Simulation summary

compound; case; method; remark; electron barrier (interface that the polarization points away from) [eV]; electron barrier (interface that the polarization points toward) [eV]; hole barrier (interface that the polarization points away from) [eV]; hole barrier (interface that the polarization points toward) [eV]
shorted FeCAP made of (001)-oriented Pca21 HfO2 and Mo(110) electrodes; 8 cation planes thick, bcc Mo strained to fit the film, abrupt single-domain model, polarization counted from cubic fluorite, with 1/2 N added for each outermost cation at its top interface, polarized away from the top interface; r2SCAN+rVV10; the same calculation in HSE06 missed its lab check; 1.93; 2.36; 3.05; 2.62
shorted MIM capacitor with a wurtzite Al0.67Sc0.33N(0001) dielectric and Pt(111) electrodes; 8 cation planes thick, ordered alloy with zigzag chains of the rarer cation, fcc Pt strained to fit the film, abrupt single-domain model, with Hf in place of all the outermost cations at its top interface, polarized toward the top interface; RPBE on r2SCAN+rVV10 geometries; the same calculation in HSE06 missed its lab check; 1.39; 0.83; 1.30; 1.86
tetragonal PbTiO3(001) thin film (space group P4mm) with silver (001) top and bottom electrodes shorted together; 16 cation planes thick, TiO2 bottom and PbO top terminations, fcc Ag coherently strained to the film, atomically sharp monodomain model, upward polarization (toward the top interface); PBEsol with a finer k-mesh on r2SCAN+rVV10 geometries; "the same calculation in HSE06 missed its lab check; the electrode is strained by up to 5.0%; sensitive to the k-mesh; a band edge is near the Fermi level in r2SCAN+rVV10, so carriers may spill into the film"; 1.08; 0.15; 0.57; 1.50
shorted MIM capacitor with a wurtzite Ga0.67Sc0.33N(0001) dielectric and Cu(111) electrodes; 8 cation monolayers, chemically ordered with zigzag rows of the minor cation, single-domain state, abrupt contacts to fcc Cu strained onto the film; LDA on r2SCAN+rVV10 geometries; the same calculation in HSE06 missed its lab check; 1.62; 1.60; 1.47; 1.49
ZrN/Al0.75Y0.25N/ZrN stack in short circuit ((0001)-oriented wurtzite film, N-terminated (111) electrodes); t = 8 cation layers, cation-ordered alloy (minority species in zigzag chains), ZrN (B1) strained to lattice-match the film, monodomain state; HSE06 band edges on the r2SCAN+rVV10 line-up; "this method missed its lab check; an electrode reconstructed; an interface reacted"; 2.86; 2.02; 1.21; 2.06
a shorted capacitor of tetragonal (P4mm) PbTiO3 (001) between Al(001) electrodes; 16 cation planes thick, ending in TiO2 below and PbO above, fcc Al strained to fit the film, abrupt single-domain model, polarized away from the top interface; spin-polarized r2SCAN+rVV10 on geometries relaxed without spin; "the same calculation in HSE06 missed its lab check; an electrode reconstructed; sensitive to the k-mesh; carriers spilled into the film in r2SCAN+rVV10, so barriers and fields reflect a pinned band edge, not the interface"; 0.25; -0.49; 1.70; 2.44
a shorted capacitor of polar (Pca21) ZrO2 (001) between W(110) electrodes; 8 cation planes thick, bcc W strained to fit the film, abrupt single-domain model, polarization counted from cubic fluorite, with 1/2 F added for each outermost cation at its top interface, polarized toward the top interface; RPBE on r2SCAN+rVV10 geometries; the same calculation in HSE06 missed its lab check; 1.37; 1.54; 2.57; 2.40
ferroelectric orthorhombic (Pca2_1) Hf0.5Zr0.5O2(111) sandwiched between short-circuited Rh(111) electrodes; 6 cation planes thick, ordered alloy, fcc Rh strained to fit the film, abrupt single-domain model, polarization counted from cubic fluorite, with 1/2 O removed and 1/2 F added for each outermost cation at its top interface, polarized toward the top interface; LDA on r2SCAN+rVV10 geometries; the same calculation in HSE06 missed its lab check; 1.71; 1.66; 2.24; 2.28